First-principles data

Tl2AgVBr6 (P-1) | r2SCAN+U+rVV10 | DOS effective mass m_d* of the conduction band 8.5 mₑ | N_c at 300 K 6.2e+20 per cm³ | CB1–CB2 separation within the CBM spin channel 0.79 eV | effective mass (holes) 5.3 mₑ | hole DOS mass m_dh 8.1 mₑ | hole effective density of states (Nv) at 300 K 5.8e+20 per cm³
Li3PaTi4O12 (Im-3) | DFT (r2SCAN) | DOS effective mass m_d* of the conduction band 0.97 mₑ | N_c at 300 K 2.4e+19 per cm³ | CB1–CB2 separation 0.62 eV | effective mass (holes) 1.1 mₑ | hole DOS mass m_dh 2.3 mₑ | hole effective density of states (Nv) at 300 K 8.8e+19 per cm³